| crystal | symmetry | case | observed | theory | result |
|---|---|---|---|---|---|
| NaIrPbH6 | P4/nmm, No. 129 | - | - | DD-r2SCANH with spin-orbit coupling | difference between the lowest direct and fundamental band gaps (E_dir − Eg) in DD-r2SCANH 0.40 eV |
| K2NaGaH6 | Fm-3m | - | - | r2SCAN | formation energy from the elements -0.22 eV per atom |
| Sb2(AsO4)(PO4) | Pm | - | - | r2SCAN | crystal density 4.51 g cm⁻³; energy relative to the most stable decomposition products 17 meV/atom; cohesive energy of the solid 4.53 eV per atom |
| LaIr3B2 | P6/mmm, No. 191 | - | - | r2SCAN+rVV10 | formation energy from the elements -0.70 eV per atom |
| Sc3B4 | Immm, No. 71 | - | - | r2SCAN | crystal density 3.53 g cm⁻³; cohesive energy of the solid 5.96 eV per atom |
| AgAu3S2 | R-3m, No. 166 | - | - | HSE06 | computed Eg 2.35 eV |
| Cs3AsO4 | Cm | - | - | r2SCAN | computed Eg 4.09 eV |
| ScNb2B4C | R-3m | - | - | PBEsol, harmonic | lowest Γ-point optical phonon frequency (PBEsol, negative if imaginary) 117 cm^-1; GGA-PBEsol frequency of the top Gamma-point phonon excluding the LO shift 827 cm^-1; min ωph(q) over cell-doubling q (PBEsol, < 0 if imaginary) 66 cm^-1; largest imaginary phonon frequency from PBEsol (shown as negative, 0 if none) 0 cm^-1; maximum phonon frequency (PBEsol) 832 cm^-1; average phonon wavenumber in GGA-PBEsol 477 cm^-1 |
| WMoTe3Se | Pm, No. 6 | - | - | HSE06 | computed Eg 1.09 eV |
| Au2InPb2Bi | P-4m2, No. 115 | - | - | r2SCAN | total magnetic moment per atom 0.00 Bohr magnetons per atom |
| AgIn2Se3I | Imm2, No. 44 | temperature: 300 | - | Boltzmann equation in PET-MAD, on a structure that the potential relaxed and DFT didn't | relative weight of the Wigner coherence term in κ_lat at 300 K (BTE with an ML interatomic potential) 23 %; four-phonon scattering fraction for heat-carrying phonons at 300 K (BTE, MLIP) 13 %; phonon MFP at 50% of cumulative κL at 300 K from the Boltzmann transport equation with an MLIP 27.1 nm |
| FeRhIr4 | Cmmm | - | - | r2SCAN | current spin polarization P (majority minus minority) 0.0 %; minimum directional plasma frequency 3.92 eV; maximum plasma frequency over all directions 4.73 eV; ρλ product 10.4 10⁻¹⁶ Ω m²; best-axis ρλ product 8.7 10⁻¹⁶ Ω m²; resistivity times electron mean free path along the axis where the product is largest 12.7 10⁻¹⁶ Ω m² |
| LiCuO2 | C2/m, No. 12 | - | - | HSE06 | computed Eg 2.31 eV |
| potassium bromate (KBrO3) | R3m, No. 160 | - | - | HSE06 | computed lowest direct bandgap 5.19 eV |
| CaC2-type lanthanum carbide | - | - | formation enthalpy -17 kcal/mol (298 K) | r2SCAN | formation energy from the elements -0.32 eV per atom |
| chalcopyrite InAlAs2 | I-42d | - | - | HSE06 | cell volume per atom 25.4 A^3/atom |
| KCdAs | P4/nmm, No. 129 | start: r²SCAN | - | GW (G₀W₀@r2SCAN) | computed Eg 1.03 eV |
| BaMgAs2O7 | P-1 | - | - | the Bethe-Salpeter equation (on r2SCAN's bands, from G0W0's gap) | computed optical gap (first bright exciton, based on the G₀W₀ band gap) 5.90 eV |
| sodium hydroselenide (NaHSe) | R-3m, No. 166 | - | - | r2SCAN+rVV10 | total magnetic moment per atom 0.00 Bohr magnetons per atom |
| NaY(CN2)2 | R-3m, No. 166 | - | - | r2SCAN | computed Eg 3.03 eV |
| Sc8O11 | P-1, No. 2 | - | - | mBJ | computed minimum direct gap minus fundamental gap with the modified Becke–Johnson potential 0.00 eV |
| AgScOBr | Pmmn, No. 59 | - | - | r2SCAN+rVV10, from the optical spectrum | plasma frequency of the Drude term 3.40 eV |
| (NH4)3Si4H8Cl3 | P2 | - | - | the Bethe-Salpeter equation (on r2SCAN's bands) | total oscillator strength of the lowest bright exciton 4.40 per nm³; ΔEST 236.8 meV; lowest bright exciton oscillator strength for optimally polarised light 13.2 per nm³; Eb^BSE (lowest singlet exciton) 0.791 eV; energy of the first bright exciton relative to the lowest singlet exciton 64 meV; energy difference ΔE between the first non-dark singlet state and the lowest singlet state 0.000 meV |
| V3AsN | Cmcm, No. 63 | - | band gap 0 eV (filled Re3B type, a metal, no gap) | r2SCAN+rVV10 | computed Eg 0.00 eV |
| Ag2Hg5Al4Se12 | P21, No. 4 | - | - | HSE06 | computed Eg 1.41 eV |
| demicheleite-(Cl) (bismuth sulfide chloride) | - | - | - | r2SCAN | high-frequency dielectric constant 6.71 |
| WB2Se2S2 | P3m1, No. 156 | - | - | HSE06 | computed Eg 1.98 eV |
| BaSrAu2Sb2 | P-6m2, No. 187 | - | - | r2SCAN+rVV10 | crystal density 8.14 g cm⁻³; energy relative to the most stable decomposition products 29 meV/atom; cohesive energy of the solid 3.90 eV per atom; density of states at the Fermi level 0.17 per eV per atom |
| CaRu2Al2B | P4/mmm | - | - | r2SCAN | formation energy from the elements -0.55 eV per atom |
| MgRh4Ir4 | I4/mmm, No. 139 | - | - | PBEsol | cell volume per atom 14.0 A^3/atom |
| silver(I) tricyanomethanide (AgC4N3) | Ima2, No. 46 | - | - | r2SCAN, of the electrons alone | birefringence δ 0.339; refractive index n 1.827 |
| AuGeAs2Te5 | P2/m, No. 10 | - | - | r2SCAN+rVV10 | crystal density 6.73 g cm⁻³; energy relative to the most stable decomposition products 58 meV/atom; cohesive energy of the solid 2.93 eV per atom |